Computed values

TlNiP3O9 (R3) / r²SCAN+U shifted to the HSE06 gap / refractive index for 589 nm light polarised normal to the c axis: 1.65 / refractive index at 589 nm for light polarized along c: 1.64